r2SCAN run on Cu8Rb3S6 in C2/m, monoclinic finished: interband imaginary permittivity ε″ at 0.5 eV = 4.7, interband imaginary permittivity ε″ at 0.75 eV = 1.7, interband imaginary permittivity ε″ at 1 eV = 1.4, interband imaginary permittivity ε″ at 1.25 eV = 0.49, interband imaginary permittivity ε″ at 1.5 eV = 1.1, interband imaginary permittivity ε″ at 2 eV = 1.6
r2SCAN run on Ti3Rh4Cu in P4/mmm finished: interband imaginary permittivity ε″ at 3 eV = 29, interband imaginary permittivity ε″ at 5 eV = 12
r2SCAN run on LaMg4Zn8 in I4/mmm finished: interband imaginary permittivity ε″ at 0.5 eV = 59, interband imaginary permittivity ε″ at 0.75 eV = 68, interband imaginary permittivity ε″ at 1 eV = 65, interband imaginary permittivity ε″ at 1.25 eV = 56, interband imaginary permittivity ε″ at 1.5 eV = 59, interband imaginary permittivity ε″ at 2 eV = 32
r2SCAN run on SnPd2Ba2 in C2/c, monoclinic finished: interband imaginary permittivity ε″ at 0.5 eV = 51, interband imaginary permittivity ε″ at 0.75 eV = 31, interband imaginary permittivity ε″ at 1 eV = 24, interband imaginary permittivity ε″ at 1.25 eV = 22, interband imaginary permittivity ε″ at 1.5 eV = 19, interband imaginary permittivity ε″ at 2 eV = 14
r2SCAN run on BiSnHf6 in Pm-3, cubic finished: interband imaginary permittivity ε″ at 3 eV = 14, interband imaginary permittivity ε″ at 5 eV = 10
r2SCAN run on AlNiV in Cmcm, orthorhombic finished: interband imaginary permittivity ε″ at 3 eV = 17, interband imaginary permittivity ε″ at 5 eV = 10
r2SCAN run on Ti8C3Sb2N3 in P-3m1, trigonal finished: interband imaginary permittivity ε″ at 3 eV = 12, interband imaginary permittivity ε″ at 5 eV = 8.9
r2SCAN run on SnAuAg2S4 in I-42m, tetragonal finished: interband imaginary permittivity ε″ at 3 eV = 3.0, interband imaginary permittivity ε″ at 5 eV = 6.0
r2SCAN run on Cu2NiSc3 in Cmmm, orthorhombic finished: interband imaginary permittivity ε″ at 3 eV = 8.4, interband imaginary permittivity ε″ at 5 eV = 7.3
r2SCAN run on Au3Y2Si in Pmm2, orthorhombic finished: interband imaginary permittivity ε″ at 0.5 eV = 53, interband imaginary permittivity ε″ at 0.75 eV = 29, interband imaginary permittivity ε″ at 1 eV = 23, interband imaginary permittivity ε″ at 1.25 eV = 18, interband imaginary permittivity ε″ at 1.5 eV = 18, interband imaginary permittivity ε″ at 2 eV = 15
r2SCAN run on Mg8RhPd2 in Immm finished: interband imaginary permittivity ε″ at 0.5 eV = 53, interband imaginary permittivity ε″ at 0.75 eV = 36, interband imaginary permittivity ε″ at 1 eV = 38, interband imaginary permittivity ε″ at 1.25 eV = 27, interband imaginary permittivity ε″ at 1.5 eV = 18, interband imaginary permittivity ε″ at 2 eV = 11
r2SCAN run on Cu4MgY3 in R-3m, rhombohedral finished: interband imaginary permittivity ε″ at 0.5 eV = 85, interband imaginary permittivity ε″ at 0.75 eV = 65, interband imaginary permittivity ε″ at 1 eV = 34, interband imaginary permittivity ε″ at 1.25 eV = 16, interband imaginary permittivity ε″ at 1.5 eV = 8.5, interband imaginary permittivity ε″ at 2 eV = 9.8
r2SCAN run on AuFeMn2N in P4/mmm, tetragonal finished: interband imaginary permittivity ε″ at 3 eV = 15, interband imaginary permittivity ε″ at 5 eV = 9.8
r2SCAN run on NiTa2P in P21/m, monoclinic finished: interband imaginary permittivity ε″ at 3 eV = 16, interband imaginary permittivity ε″ at 5 eV = 12
r2SCAN run on Zn4Rh2Ca in P42/mnm, tetragonal finished: interband imaginary permittivity ε″ at 0.5 eV = 50, interband imaginary permittivity ε″ at 0.75 eV = 38, interband imaginary permittivity ε″ at 1 eV = 32, interband imaginary permittivity ε″ at 1.25 eV = 26, interband imaginary permittivity ε″ at 1.5 eV = 23, interband imaginary permittivity ε″ at 2 eV = 15
r2SCAN run on Ru2Y3Si3 in Cmcm, orthorhombic finished: interband imaginary permittivity ε″ at 3 eV = 13, interband imaginary permittivity ε″ at 5 eV = 8.2
r2SCAN run on Zn5PtMg6 in P2/m, monoclinic finished: interband imaginary permittivity ε″ at 0.5 eV = 151, interband imaginary permittivity ε″ at 0.75 eV = 92, interband imaginary permittivity ε″ at 1 eV = 64, interband imaginary permittivity ε″ at 1.25 eV = 52, interband imaginary permittivity ε″ at 1.5 eV = 35, interband imaginary permittivity ε″ at 2 eV = 15
r2SCAN run on LaPd4CuIn2 in R-3m finished: interband imaginary permittivity ε″ at 0.5 eV = 101, interband imaginary permittivity ε″ at 0.75 eV = 56, interband imaginary permittivity ε″ at 1 eV = 37, interband imaginary permittivity ε″ at 1.25 eV = 27, interband imaginary permittivity ε″ at 1.5 eV = 16, interband imaginary permittivity ε″ at 2 eV = 10
r2SCAN run on Ir8Y3B6 in Fmmm, orthorhombic finished: interband imaginary permittivity ε″ at 0.5 eV = 13, interband imaginary permittivity ε″ at 0.75 eV = 26, interband imaginary permittivity ε″ at 1 eV = 24, interband imaginary permittivity ε″ at 1.25 eV = 24, interband imaginary permittivity ε″ at 1.5 eV = 24, interband imaginary permittivity ε″ at 2 eV = 24
r2SCAN run on Sc4SbSe2 in Cmcm, orthorhombic finished: interband imaginary permittivity ε″ at 3 eV = 8.4, interband imaginary permittivity ε″ at 5 eV = 8.0
r2SCAN run on Zn2Pd3Ta in P4/mmm, tetragonal finished: interband imaginary permittivity ε″ at 3 eV = 14, interband imaginary permittivity ε″ at 5 eV = 7.6
r²SCAN+rVV10 run on InZr4S8 in R-3m finished: interband imaginary permittivity ε″ at 3 eV = 8.1, interband imaginary permittivity ε″ at 5 eV = 5.1
r2SCAN run on Mn3Nb2Sc in P4/mmm, tetragonal finished: interband imaginary permittivity ε″ at 3 eV = 13, interband imaginary permittivity ε″ at 5 eV = 9.9
r2SCAN run on PtPd6Rh in P4/mmm, tetragonal finished: interband imaginary permittivity ε″ at 3 eV = 11, interband imaginary permittivity ε″ at 5 eV = 4.5